Relaxed structures from a DFT study of Ta at the coincidence interface of Rh(111) with Ti-terminated TiN(111)

They can include metastable forms and reference structures, such as a clean host or a free molecule. Learned potentials proposed many of the starting structures, and made any amorphous part.

A periodic cell (N39Rh95TaTi52), relaxed in r2SCAN with the first 42 atoms held:
187
Lattice="10.7495 0 0 -5.3747 9.3093 0 5.3747 -3.1031 22.6404" pbc="T T T"
N -0.007 6.211 18.443
N 8.236 -2.382 18.465
N 11.131 -1.672 18.489
N 14.062 -0.972 18.465
N 6.213 -0.243 18.474
N 9.096 0.505 18.489
N 11.999 1.18 18.489
N 4.157 1.887 18.52
N 7.029 2.67 18.52
N 9.928 3.368 18.465
N 2.043 4.051 18.474
N 4.915 4.766 18.52
N 7.847 5.515 18.474
Ti 10.742 0.004 19.644
Ti 12.8 -2.107 19.669
Ti 4.987 -1.451 19.657
Ti 7.885 -0.723 19.669
Ti 2.906 0.68 19.663
Ti 5.868 1.402 19.665
Ti 8.7 2.19 19.663
Ti 11.541 2.843 19.669
Ti 3.639 3.527 19.665
Ti 6.594 4.395 19.665
Ti 9.505 5.058 19.657
Ti 1.61 5.716 19.657
Ti 4.495 6.453 19.663
Rh 3.951 -0.752 21.787
Rh 6.628 -0.761 21.791
Rh 9.431 -0.79 21.755
Rh 12.085 -0.733 21.755
Rh 8.003 1.464 21.804
Rh 10.709 1.537 21.755
Rh 2.626 1.647 21.804
Rh 9.418 3.81 21.787
Rh 1.387 3.95 21.791
Rh 8.087 6.134 21.791
Rh -0.007 6.211 21.763
Rh 5.473 6.212 21.804
Rh 2.733 6.264 21.787
Rh 5.28 1.582 21.918
Rh 6.732 3.795 21.918
Rh 4.089 3.946 21.918
Rh -0.04 1.546 1.417
Rh 8.053 1.537 1.408
Rh 2.656 1.562 1.406
Rh 5.38 1.557 1.405
Rh -1.399 3.876 1.441
Rh 1.29 3.861 1.44
Rh 4.008 3.865 1.402
Rh 6.696 3.899 1.405
Rh 2.697 6.178 1.441
Rh 5.373 6.226 1.405
Rh -2.699 6.257 1.431
Rh 1.37 8.518 1.439
Rh 4.037 8.525 1.423
Rh -4.045 8.567 1.415
Rh -1.339 8.578 1.444
Rh -0.011 6.215 1.477
Rh 1.32 0.775 3.582
Rh 4.014 0.798 3.613
Rh 6.703 0.781 3.612
Rh 9.385 0.777 3.615
Rh -0.034 3.103 3.615
Rh 2.665 3.109 3.609
Rh 5.354 3.111 3.608
Rh 8.031 3.107 3.617
Rh -1.389 5.447 3.596
Rh 1.328 5.424 3.622
Rh 4.039 5.434 3.584
Rh 6.699 5.442 3.608
Rh 2.683 7.75 3.622
Rh -2.705 7.782 3.617
Rh -0.011 7.769 3.627
Rh 5.364 7.765 3.614
Rh 2.659 0.013 5.796
Rh 5.363 0.013 5.801
Rh 8.058 0.009 5.809
Rh 10.73 0.01 5.807
Rh 1.317 2.333 5.814
Rh 4.01 2.329 5.803
Rh 6.698 2.346 5.811
Rh 9.379 2.336 5.808
Rh -0.024 4.65 5.798
Rh 2.657 4.644 5.801
Rh 5.339 4.664 5.799
Rh 8.028 4.675 5.794
Rh -1.374 6.993 5.785
Rh 1.328 6.985 5.792
Rh 4.008 6.98 5.803
Rh 6.682 6.999 5.808
Rh -0.036 6.217 7.935
Rh 6.73 -0.767 7.971
Rh 9.386 -0.79 8.016
Rh 4.04 -0.747 7.976
Rh 12.073 -0.75 8.009
Rh 2.684 1.55 8.001
Rh 5.367 1.574 7.996
Rh 8.03 1.578 8.009
Rh 10.705 1.565 8.012
Ta 1.303 3.848 8.004
Rh 3.994 3.857 7.997
Rh 6.667 3.903 7.999
Rh 9.341 3.909 7.982
Rh 2.648 6.169 7.978
Rh 5.324 6.194 8.005
Rh 8.009 6.244 7.97
Rh -1.405 5.52 10.149
Rh 0.045 7.748 10.132
Rh 1.219 5.374 10.178
Rh -2.669 7.859 10.244
Rh 9.367 0.739 10.305
Rh 1.28 0.809 10.308
Rh 4.083 0.773 10.268
Rh 6.755 0.757 10.259
Rh 2.614 3.049 10.279
Rh 5.341 3.112 10.305
Rh 10.584 3.088 10.274
Rh 7.99 3.178 10.274
Rh 3.93 5.368 10.272
Rh 6.657 5.505 10.263
Rh 2.701 7.673 10.257
Rh 5.369 7.786 10.295
Ti 4.88 -1.396 12.394
Ti 7.836 -0.669 12.398
Ti 10.745 0.007 12.414
Ti 2.854 0.725 12.394
Ti 5.752 1.462 12.402
Ti 8.685 2.119 12.396
Ti 0.877 2.874 12.406
Ti 3.759 3.608 12.418
Ti 6.611 4.262 12.406
Ti 9.529 4.928 12.4
Ti 1.739 5.787 12.416
Ti 4.578 6.474 12.387
Ti 7.417 7.124 12.392
N -1.662 6.65 13.539
N 1.212 7.431 13.542
N 9.491 -1.171 13.569
N 12.392 -0.499 13.567
N 4.527 0.252 13.583
N 7.426 0.982 13.594
N 10.358 1.683 13.569
N 2.506 2.389 13.594
N 5.373 3.108 13.62
N 8.269 3.805 13.587
N 0.452 4.553 13.552
N 3.325 5.268 13.593
N 6.189 5.951 13.595
Ti -0.003 6.212 14.749
Ti 11.149 -1.673 14.789
Ti 3.294 -0.962 14.774
Ti 6.192 -0.226 14.773
Ti 9.094 0.497 14.794
Ti 11.997 1.19 14.793
Ti 4.136 1.907 14.789
Ti 7.027 2.64 14.789
Ti 9.933 3.343 14.779
Ti 2.075 4.062 14.78
Ti 4.951 4.778 14.79
Ti 7.85 5.485 14.773
Ti 2.891 6.942 14.779
N 12.805 -2.153 16.025
N 4.954 -1.429 16.015
N 7.846 -0.701 16.026
N 10.745 0.004 16.03
N 2.894 0.709 16.035
N 5.787 1.44 16.046
N 8.685 2.162 16.035
N 11.584 2.867 16.027
N 3.719 3.581 16.049
N 6.608 4.302 16.047
N 9.508 5.017 16.015
N 1.649 5.737 16.017
N 4.534 6.451 16.037
Ti 6.603 -1.898 17.274
Ti 9.493 -1.181 17.267
Ti 12.396 -0.487 17.267
Ti 4.549 0.235 17.287
Ti 7.447 0.97 17.285
Ti 10.342 1.682 17.27
Ti 2.478 2.377 17.287
Ti 5.37 3.108 17.317
Ti 8.266 3.834 17.287
Ti 0.416 4.543 17.275
Ti 3.291 5.253 17.289
Ti 6.183 5.976 17.284
Ti 9.087 6.679 17.273

A periodic cell (N39Rh95TaTi52), relaxed in r2SCAN with the first 42 atoms held:
187
Lattice="10.7495 0 0 -5.3747 9.3093 0 5.3747 -3.1031 22.6404" pbc="T T T"
N -0.007 6.211 18.443
N 8.236 -2.382 18.465
N 11.131 -1.672 18.489
N 14.062 -0.972 18.465
N 6.213 -0.243 18.474
N 9.096 0.505 18.489
N 11.999 1.18 18.489
N 4.157 1.887 18.52
N 7.029 2.67 18.52
N 9.928 3.368 18.465
N 2.043 4.051 18.474
N 4.915 4.766 18.52
N 7.847 5.515 18.474
Ti 10.742 0.004 19.644
Ti 12.8 -2.107 19.669
Ti 4.987 -1.451 19.657
Ti 7.885 -0.723 19.669
Ti 2.906 0.68 19.663
Ti 5.868 1.402 19.665
Ti 8.7 2.19 19.663
Ti 11.541 2.843 19.669
Ti 3.639 3.527 19.665
Ti 6.594 4.395 19.665
Ti 9.505 5.058 19.657
Ti 1.61 5.716 19.657
Ti 4.495 6.453 19.663
Rh 3.951 -0.752 21.787
Rh 6.628 -0.761 21.791
Rh 9.431 -0.79 21.755
Rh 12.085 -0.733 21.755
Rh 8.003 1.464 21.804
Rh 10.709 1.537 21.755
Rh 2.626 1.647 21.804
Rh 9.418 3.81 21.787
Rh 1.387 3.95 21.791
Rh 8.087 6.134 21.791
Rh -0.007 6.211 21.763
Rh 5.473 6.212 21.804
Rh 2.733 6.264 21.787
Rh 5.28 1.582 21.918
Rh 6.732 3.795 21.918
Rh 4.089 3.946 21.918
Rh -0.031 1.546 1.415
Rh 8.059 1.538 1.408
Rh 2.663 1.563 1.409
Rh 5.387 1.558 1.405
Rh -1.396 3.88 1.44
Rh 1.298 3.861 1.434
Rh 4.015 3.867 1.406
Rh 6.701 3.9 1.405
Rh 2.707 6.175 1.442
Rh 5.382 6.224 1.409
Rh -2.694 6.256 1.432
Rh 1.376 8.517 1.433
Rh 4.046 8.523 1.416
Rh -4.035 8.566 1.416
Rh -1.332 8.58 1.44
Rh -0.006 6.212 1.48
Rh 1.332 0.79 3.613
Rh 4.027 0.793 3.615
Rh 6.715 0.777 3.611
Rh 9.395 0.774 3.612
Rh -0.027 3.086 3.588
Rh 2.675 3.108 3.613
Rh 5.368 3.109 3.606
Rh 8.043 3.106 3.616
Rh -1.361 5.44 3.619
Rh 1.338 5.426 3.62
Rh 4.033 5.428 3.616
Rh 6.713 5.443 3.612
Rh -2.706 7.792 3.588
Rh 0.002 7.771 3.619
Rh 2.71 7.76 3.589
Rh 5.377 7.765 3.613
Rh 2.681 0.002 5.8
Rh 5.383 0.014 5.796
Rh 8.071 0.006 5.797
Rh 10.742 0.007 5.816
Rh 1.327 2.321 5.798
Rh 4.023 2.324 5.809
Rh 6.719 2.338 5.808
Rh 9.401 2.338 5.802
Rh 2.677 4.644 5.796
Rh -0.015 4.663 5.796
Rh 5.358 4.665 5.807
Rh 8.04 4.672 5.796
Rh -1.348 6.995 5.794
Rh 1.338 6.982 5.796
Rh 4.019 6.989 5.802
Rh 6.702 7.002 5.797
Rh 6.753 -0.76 7.964
Rh 9.403 -0.788 8.011
Rh 12.099 -0.755 8.011
Rh 4.067 -0.748 7.976
Rh 2.7 1.551 8.01
Rh 5.392 1.567 7.993
Rh 8.051 1.579 8.011
Rh 10.723 1.563 8.012
Rh 1.322 3.845 7.966
Rh 4.019 3.859 7.993
Rh 6.691 3.904 7.992
Rh 9.358 3.914 7.977
Ta -0.007 6.213 7.964
Rh 2.676 6.164 7.977
Rh 5.352 6.199 8.01
Rh 8.028 6.246 7.965
Rh 1.284 5.368 10.167
Rh -1.384 5.522 10.169
Rh 0.083 7.756 10.167
Rh 9.397 0.749 10.298
Rh 1.308 0.804 10.297
Rh 4.105 0.779 10.267
Rh 6.783 0.768 10.268
Rh -0.11 3.12 10.254
Rh 2.632 3.057 10.269
Rh 5.369 3.11 10.287
Rh 8.019 3.184 10.267
Rh 3.982 5.371 10.265
Rh 6.69 5.508 10.269
Rh 2.726 7.671 10.252
Rh 5.399 7.782 10.298
Rh -2.635 7.852 10.254
Ti 4.862 -1.405 12.417
Ti 7.827 -0.67 12.395
Ti 10.74 0.002 12.411
Ti 2.852 0.729 12.39
Ti 5.748 1.459 12.402
Ti 8.683 2.117 12.39
Ti 0.865 2.863 12.396
Ti 3.75 3.603 12.401
Ti 6.606 4.261 12.402
Ti 9.526 4.925 12.417
Ti 1.713 5.8 12.418
Ti 4.566 6.473 12.393
Ti 7.408 7.127 12.396
N 0.445 4.548 13.55
N 9.484 -1.171 13.568
N 12.387 -0.497 13.568
N 4.522 0.251 13.587
N 7.421 0.981 13.594
N 10.353 1.68 13.568
N 2.499 2.39 13.593
N 5.367 3.107 13.616
N 8.262 3.802 13.588
N 3.316 5.267 13.588
N 6.18 5.949 13.594
N -1.674 6.649 13.55
N 1.205 7.433 13.55
Ti 11.143 -1.673 14.791
Ti 3.287 -0.961 14.78
Ti 6.188 -0.227 14.775
Ti 9.089 0.495 14.791
Ti 11.993 1.189 14.791
Ti 4.133 1.907 14.786
Ti 7.023 2.638 14.787
Ti 9.929 3.34 14.78
Ti 2.069 4.064 14.775
Ti 4.945 4.775 14.786
Ti 7.843 5.484 14.776
Ti -0.009 6.21 14.756
Ti 2.884 6.943 14.78
N 12.801 -2.153 16.027
N 4.95 -1.43 16.018
N 7.843 -0.7 16.027
N 10.742 0.004 16.029
N 2.891 0.711 16.035
N 5.783 1.44 16.046
N 8.681 2.161 16.035
N 11.581 2.866 16.027
N 3.715 3.581 16.046
N 6.603 4.301 16.047
N 9.504 5.015 16.018
N 1.646 5.736 16.017
N 4.529 6.45 16.035
Ti 6.601 -1.899 17.276
Ti 9.492 -1.181 17.267
Ti 12.394 -0.486 17.268
Ti 4.547 0.236 17.288
Ti 7.445 0.97 17.285
Ti 10.34 1.681 17.268
Ti 2.477 2.377 17.284
Ti 5.368 3.108 17.316
Ti 8.264 3.834 17.287
Ti 0.415 4.542 17.276
Ti 3.291 5.253 17.288
Ti 6.181 5.975 17.284
Ti 9.086 6.679 17.275

A periodic cell (N39Rh95TaTi52), relaxed in r2SCAN with the first 42 atoms held:
187
Lattice="10.7495 0 0 -5.3747 9.3093 0 5.3747 -3.1031 22.6404" pbc="T T T"
N -0.007 6.211 18.443
N 8.236 -2.382 18.465
N 11.131 -1.672 18.489
N 14.062 -0.972 18.465
N 6.213 -0.243 18.474
N 9.096 0.505 18.489
N 11.999 1.18 18.489
N 4.157 1.887 18.52
N 7.029 2.67 18.52
N 9.928 3.368 18.465
N 2.043 4.051 18.474
N 4.915 4.766 18.52
N 7.847 5.515 18.474
Ti 10.742 0.004 19.644
Ti 12.8 -2.107 19.669
Ti 4.987 -1.451 19.657
Ti 7.885 -0.723 19.669
Ti 2.906 0.68 19.663
Ti 5.868 1.402 19.665
Ti 8.7 2.19 19.663
Ti 11.541 2.843 19.669
Ti 3.639 3.527 19.665
Ti 6.594 4.395 19.665
Ti 9.505 5.058 19.657
Ti 1.61 5.716 19.657
Ti 4.495 6.453 19.663
Rh 3.951 -0.752 21.787
Rh 6.628 -0.761 21.791
Rh 9.431 -0.79 21.755
Rh 12.085 -0.733 21.755
Rh 8.003 1.464 21.804
Rh 10.709 1.537 21.755
Rh 2.626 1.647 21.804
Rh 9.418 3.81 21.787
Rh 1.387 3.95 21.791
Rh 8.087 6.134 21.791
Rh -0.007 6.211 21.763
Rh 5.473 6.212 21.804
Rh 2.733 6.264 21.787
Rh 5.28 1.582 21.918
Rh 6.732 3.795 21.918
Rh 4.089 3.946 21.918
Rh 8.064 1.543 1.402
Rh -0.029 1.55 1.415
Rh 2.663 1.569 1.405
Rh 5.39 1.563 1.402
Rh -1.389 3.885 1.444
Rh 1.299 3.869 1.432
Rh 4.017 3.875 1.401
Rh 6.704 3.909 1.399
Rh 2.708 6.186 1.442
Rh 5.384 6.234 1.406
Rh -2.693 6.264 1.431
Rh 1.381 8.522 1.434
Rh 4.049 8.531 1.419
Rh -4.034 8.572 1.417
Rh -1.332 8.584 1.439
Rh -0.003 6.22 1.474
Rh 1.336 0.799 3.602
Rh 4.031 0.807 3.605
Rh 6.719 0.79 3.601
Rh 9.399 0.784 3.607
Rh -0.024 3.114 3.603
Rh 2.682 3.12 3.601
Rh 5.37 3.121 3.597
Rh 8.045 3.118 3.595
Rh -1.361 5.449 3.61
Rh 1.345 5.438 3.618
Rh 4.039 5.438 3.61
Rh 6.71 5.453 3.606
Rh -2.692 7.794 3.608
Rh 0.006 7.782 3.614
Rh 2.7 7.763 3.615
Rh 5.379 7.776 3.61
Rh 2.685 0.025 5.792
Rh 5.388 0.028 5.779
Rh 8.075 0.028 5.797
Rh 10.749 0.023 5.809
Rh 1.316 2.348 5.76
Rh 4.029 2.341 5.788
Rh 6.734 2.363 5.767
Rh 9.398 2.353 5.797
Rh -0.015 4.668 5.779
Rh 2.682 4.655 5.794
Rh 5.364 4.672 5.802
Rh 8.046 4.683 5.787
Rh -1.351 6.991 5.751
Rh 1.351 7.001 5.784
Rh 4.032 6.999 5.804
Rh 6.707 7.014 5.803
Rh 4.068 -0.756 7.949
Rh -0.007 6.23 7.924
Rh 9.414 -0.764 8.015
Rh 6.764 -0.747 7.963
Rh 12.097 -0.743 8.012
Rh 2.675 1.576 7.991
Rh 5.41 1.585 7.978
Rh 8.059 1.599 8.001
Rh 10.729 1.577 8.007
Rh 1.32 3.871 7.96
Rh 4.027 3.884 7.987
Rh 6.702 3.918 7.984
Rh 9.364 3.929 7.978
Rh 2.684 6.187 7.976
Rh 5.364 6.212 8.014
Rh 8.037 6.261 7.968
Ta 4.105 0.847 10.019
Rh 1.278 5.409 10.129
Rh -1.36 5.572 10.149
Rh 0.093 7.778 10.123
Rh -0.098 3.137 10.247
Rh 2.741 7.702 10.247
Rh 2.754 -1.389 10.269
Rh 1.304 0.837 10.319
Rh 6.778 0.786 10.291
Rh 9.413 0.771 10.3
Rh 2.622 3.087 10.275
Rh 5.378 3.134 10.287
Rh 8.031 3.219 10.262
Rh 3.983 5.399 10.258
Rh 6.703 5.54 10.288
Rh 5.414 7.811 10.305
Ti 4.86 -1.401 12.391
Ti 7.826 -0.681 12.402
Ti 10.731 -0.009 12.422
Ti 5.755 1.453 12.45
Ti 8.685 2.111 12.384
Ti 0.856 2.853 12.4
Ti 3.757 3.579 12.4
Ti 6.608 4.26 12.408
Ti 9.508 4.915 12.387
Ti 1.723 5.776 12.392
Ti 4.568 6.465 12.39
Ti 7.406 7.12 12.413
Ti 2.827 0.715 12.476
N 0.442 4.546 13.535
N -1.671 6.64 13.544
N 1.203 7.417 13.538
N 9.48 -1.18 13.574
N 12.379 -0.509 13.587
N 4.521 0.242 13.604
N 7.422 0.974 13.606
N 10.348 1.674 13.574
N 2.495 2.393 13.608
N 5.368 3.103 13.629
N 8.261 3.797 13.588
N 3.317 5.257 13.584
N 6.179 5.945 13.601
Ti -0.01 6.201 14.743
Ti 11.142 -1.674 14.797
Ti 3.293 -0.968 14.79
Ti 6.18 -0.237 14.774
Ti 9.087 0.492 14.796
Ti 11.986 1.185 14.804
Ti 4.133 1.903 14.805
Ti 7.028 2.637 14.796
Ti 9.924 3.34 14.775
Ti 2.068 4.056 14.773
Ti 4.945 4.77 14.788
Ti 7.844 5.477 14.779
Ti 2.885 6.934 14.778
N 12.801 -2.157 16.029
N 4.952 -1.437 16.018
N 7.841 -0.706 16.025
N 10.738 0 16.037
N 2.889 0.706 16.044
N 8.683 2.159 16.038
N 11.579 2.867 16.029
N 3.713 3.58 16.05
N 6.604 4.299 16.049
N 9.505 5.013 16.016
N 1.644 5.733 16.014
N 4.526 6.446 16.037
N 5.784 1.435 16.052
Ti 6.602 -1.901 17.274
Ti 9.489 -1.183 17.27
Ti 12.394 -0.489 17.273
Ti 4.548 0.234 17.292
Ti 7.445 0.967 17.286
Ti 10.339 1.681 17.268
Ti 2.476 2.377 17.288
Ti 5.368 3.108 17.319
Ti 8.265 3.833 17.288
Ti 0.414 4.541 17.273
Ti 3.289 5.251 17.287
Ti 6.18 5.974 17.286
Ti 9.087 6.676 17.275

A slab (N39Rh95TaTi52, net moment 11 μB), relaxed in r2SCAN with the first 42 atoms held:
187
Lattice="10.7495 0 0 -5.3747 9.3093 0 0 0 33.36" pbc="T T F"
N -0.822 3.368 12.535
N 2.042 4.051 12.544
N -2.903 5.515 12.544
N -0.008 6.21 12.513
N 2.861 6.926 12.535
N -2.062 8.337 12.535
N 0.837 9.066 12.544
N 9.095 0.505 12.559
N 1.25 1.18 12.559
N 4.157 1.887 12.59
N 7.029 2.67 12.59
N 4.915 4.766 12.59
N 5.756 7.637 12.559
Ti 10.742 0.004 13.714
Ti 2.906 0.68 13.732
Ti 5.868 1.401 13.734
Ti 8.7 2.19 13.732
Ti 0.792 2.842 13.739
Ti 3.639 3.526 13.734
Ti 6.594 4.394 13.734
Ti -1.244 5.057 13.727
Ti 1.609 5.716 13.727
Ti 4.495 6.453 13.732
Ti -3.324 7.202 13.739
Ti -0.388 7.858 13.727
Ti 2.509 8.586 13.739
Rh -0.04 1.537 15.825
Rh -0.008 6.21 15.833
Rh 4.056 8.519 15.825
Rh -4.039 8.576 15.825
Rh 8.003 1.464 15.874
Rh 2.625 1.646 15.874
Rh -1.332 3.81 15.857
Rh 1.386 3.95 15.861
Rh -2.662 6.133 15.861
Rh 5.472 6.212 15.874
Rh 2.733 6.264 15.857
Rh 1.253 8.548 15.861
Rh -1.425 8.557 15.857
Rh 5.28 1.582 15.988
Rh 6.731 3.795 15.988
Rh 4.089 3.945 15.988
Ti 10.741 0.005 6.501
Ti 2.886 0.721 6.504
Ti 5.779 1.438 6.508
Ti 8.673 2.153 6.505
Ti 0.819 2.868 6.503
Ti 3.713 3.585 6.508
Ti 6.606 4.3 6.509
Ti -1.249 5.016 6.504
Ti 1.646 5.734 6.504
Ti 4.54 6.449 6.504
Ti -3.317 7.165 6.503
Ti -0.423 7.883 6.504
Ti 2.472 8.599 6.503
N 4.54 0.244 7.633
N 7.434 0.962 7.633
N -0.42 1.676 7.63
N 2.475 2.39 7.633
N 5.367 3.107 7.637
N 8.26 3.824 7.634
N 0.407 4.538 7.63
N 3.3 5.255 7.633
N 6.191 5.971 7.633
N -1.664 6.688 7.63
N 1.233 7.406 7.63
N 4.125 8.121 7.63
N -3.729 8.835 7.63
Ti 9.088 0.485 8.842
Ti 1.235 1.197 8.842
Ti -0.837 3.348 8.843
Ti 2.059 4.058 8.843
Ti -2.905 5.497 8.843
Ti -0.008 6.211 8.838
Ti 2.886 6.925 8.843
Ti 5.778 7.642 8.842
Ti -2.073 8.36 8.843
Ti 0.823 9.077 8.843
Ti 4.13 1.914 8.851
Ti 7.02 2.633 8.851
Ti 4.951 4.776 8.851
N 10.741 0.004 10.096
N 2.889 0.716 10.098
N 5.782 1.44 10.106
N 8.677 2.158 10.098
N 0.825 2.866 10.093
N 3.715 3.581 10.106
N 6.603 4.301 10.106
N -1.249 5.017 10.089
N 1.646 5.733 10.089
N 4.534 6.449 10.098
N -3.321 7.162 10.093
N -0.421 7.883 10.089
N 2.472 8.604 10.093
Ti -0.411 1.68 11.343
Ti 4.117 8.126 11.343
Ti -3.729 8.825 11.343
Ti 4.551 0.238 11.361
Ti 7.446 0.971 11.36
Ti 2.477 2.375 11.359
Ti 5.367 3.107 11.387
Ti 8.26 3.836 11.361
Ti 0.413 4.539 11.352
Ti 3.289 5.249 11.361
Ti 6.177 5.977 11.36
Ti -1.665 6.681 11.352
Ti 1.229 7.411 11.352
Rh 1.327 0.798 18.11
Rh 6.674 0.757 18.148
Rh 9.39 0.766 18.111
Rh 0.008 3.123 18.12
Rh 2.679 3.155 18.149
Rh -1.328 5.419 18.139
Rh 6.752 5.412 18.145
Rh 1.339 5.462 18.138
Rh -2.689 7.74 18.116
Rh -0.032 7.749 18.14
Rh 2.659 7.768 18.115
Rh 5.385 7.762 18.119
Rh 3.98 0.772 18.153
Rh 5.368 3.112 18.19
Rh 8.082 3.077 18.156
Rh 4.038 5.474 18.152
Rh 2.676 0.007 20.3
Rh 5.349 0.004 20.337
Rh 8.04 0.013 20.298
Rh 10.742 0.003 20.312
Rh -1.339 2.319 20.323
Rh 1.34 2.331 20.321
Rh 4.016 2.335 20.345
Rh 6.711 2.323 20.346
Rh 8.064 4.645 20.335
Rh 0.003 4.656 20.325
Rh 2.69 4.677 20.334
Rh 5.376 4.651 20.323
Rh -1.36 6.98 20.326
Rh 1.335 6.997 20.326
Rh 4.029 7.004 20.323
Rh 6.709 6.984 20.321
Rh -0.003 1.548 22.528
Rh 2.678 1.551 22.534
Rh 5.368 1.554 22.541
Rh 8.062 1.552 22.533
Rh -1.348 3.879 22.53
Rh 1.342 3.882 22.529
Rh 4.027 3.888 22.537
Rh 6.714 3.885 22.538
Rh -2.697 6.213 22.527
Rh -0.005 6.215 22.526
Rh 2.687 6.219 22.527
Rh 5.37 6.222 22.529
Rh -4.043 8.535 22.526
Rh -1.355 8.537 22.53
Rh 1.34 8.54 22.528
Rh 4.031 8.539 22.527
Rh 1.331 0.769 24.716
Rh 4.02 0.779 24.712
Rh 6.715 0.778 24.71
Rh 9.405 0.771 24.715
Rh -0.005 3.104 24.706
Rh 2.681 3.107 24.706
Rh 5.368 3.111 24.713
Rh 8.056 3.107 24.707
Rh -1.354 5.436 24.704
Rh 1.341 5.439 24.704
Rh 4.03 5.447 24.711
Rh 6.705 5.446 24.713
Rh -2.708 7.762 24.712
Rh -0.009 7.764 24.705
Rh 2.691 7.765 24.711
Ta 5.367 7.763 24.804
Rh -0.004 0.009 26.911
Rh 2.678 -0.001 26.873
Rh 5.371 0 26.855
Rh 8.065 0.003 26.873
Rh -1.35 2.344 26.862
Rh 1.346 2.342 26.861
Rh 4.025 2.333 26.857
Rh 6.719 2.333 26.857
Rh -2.684 4.65 26.858
Rh -0.002 4.66 26.852
Rh 2.678 4.651 26.859
Rh 5.37 4.667 26.872
Rh -4.031 6.983 26.91
Rh -1.335 6.984 26.857
Rh 1.329 6.987 26.858
Rh 4.023 6.985 26.909
